DFT results

1. Mo1 Si6 W2 [C222], +2% equibiaxial strain in (001): PET-OMat-S (machine-learned potential) (remark: without LO-TO splitting) top zone-centre optical mode 416 cm-1
2. layered α-lithium metaaluminate, -1% equibiaxial strain in (0001): PET-OMat-S (machine-learned potential) (remark: without LO-TO splitting) top zone-centre optical mode 711 cm-1
3. zinc blende cadmium(II) selenide: PBE (remark: without LO-TO splitting) top zone-centre optical mode 155 cm-1; vs experiment: zone-centre TO phonon 169 cm⁻¹ (zincblende, 300 K)
4. Ba1 N3 Sn1 [Pm-3m], pressure: 3 GPa: PBE (remark: without LO-TO splitting) top zone-centre optical mode 641 cm-1